wurtzite AlN (P63mc), Ge on Al's site next to interstitial N, charge -1, spin 1/2, about Cs symmetry, nucleus: Al with 4 N at 1.89 to 1.91 Å, 2.72 Å from the atom with the most spin, mean of 2 alike / DD-PBE0 on HSE06 geometries (remark: this charge is never the stable one) / ²⁷Al nuclear quadrupole coupling constant (NQCC): -1.71 MHz / spin density integrated over the atom's Voronoi cell: 0.043 electrons
alpha-Al2O3 (R-3c), Hf atom occupying an Al lattice site paired with a Si atom occupying an Al lattice site, charge +1, spin 1/2, about C3 symmetry, nucleus: Al with 6 O at 1.81 to 2.01 Å, 3.8 Å from the atom with the most spin, mean of 3 alike / PBEsol on HSE06 geometries (remark: this charge is never the stable one; the sign means little, as η is near 1) / ²⁷Al nuclear quadrupole coupling constant (NQCC): -3.93 MHz